Computed values

CmIn (P4/mmm) was studied in r2SCAN, where its L* value equals 79, its a* (CIELAB colour) equals 0.00, its b* value equals 3 and its CIE 1976 a,b chroma equals 3.
ZrCuZn (Immm) was studied in r2SCAN, where its L* value equals 85, its a* (CIELAB colour) equals -2, its b* value equals 10 and its CIE 1976 a,b chroma equals 10.
Within r2SCAN, BaAgSn (P63/mmc) is found to have a L* value of 80, an a* (CIELAB colour) of -8, a b* value of 42 and a CIE 1976 a,b chroma of 43.
Within r2SCAN, NbAlB₄ (Immm) is found to have a L* value of 73, an a* (CIELAB colour) of 0.00, a b* value of 4 and a CIE 1976 a,b chroma of 4.
Within r2SCAN, CaLaMgZn (P4mm) is found to have a L* value of 83, an a* (CIELAB colour) of 0.00, a b* value of 1 and a CIE 1976 a,b chroma of 1.
Lu₃Cu₃Ga₈ (Immm) was studied in r2SCAN, where its L* value equals 82, its a* (CIELAB colour) equals 1, its b* value equals 1 and its CIE 1976 a,b chroma equals 1.
Within r2SCAN, Y₃GeOS (P2₁/m) is found to have a L* value of 65, an a* (CIELAB colour) of -2, a b* value of 2 and a CIE 1976 a,b chroma of 3.
Within r²SCAN+rVV10, La₅Bi₄S (Immm) is found to have a L* value of 67, an a* (CIELAB colour) of 0.00, a b* value of -1 and a CIE 1976 a,b chroma of 1.
Au₂ZnBi (P2₁/m) was studied in r2SCAN, where its L* value equals 86, its a* (CIELAB colour) equals -1, its b* value equals 3 and its CIE 1976 a,b chroma equals 3.
Ti3RhC2 (P63/mmc) was studied in r2SCAN, where its L* value equals 77, its a* (CIELAB colour) equals 5, its b* value equals 4 and its CIE 1976 a,b chroma equals 6.
La₈CuGa₂ (C2/m) was studied in r2SCAN, where its L* value equals 85, its a* (CIELAB colour) equals 0.00, its b* value equals 1 and its CIE 1976 a,b chroma equals 1.
La₄As₃Se (Pmmm) was studied in r²SCAN+rVV10, where its L* value equals 62, its a* (CIELAB colour) equals 0.00, its b* value equals 1 and its CIE 1976 a,b chroma equals 1.
IrAgZn₆ (Pmm2) was studied in r2SCAN, where its L* value equals 80, its a* (CIELAB colour) equals 0.00, its b* value equals 7 and its CIE 1976 a,b chroma equals 7.
Within r²SCAN+rVV10, PuTe (Pm-3m) is found to have a L* value of 62, an a* (CIELAB colour) of -1, a b* value of -3 and a CIE 1976 a,b chroma of 3.
Sr₂Au₃Zn₄In (P4̄m2) was studied in r2SCAN, where its L* value equals 88, its a* (CIELAB colour) equals -1, its b* value equals 4 and its CIE 1976 a,b chroma equals 5.
Within r2SCAN, MgZrAuIn (Pmmm) is found to have a L* value of 72, an a* (CIELAB colour) of 3, a b* value of 5 and a CIE 1976 a,b chroma of 6.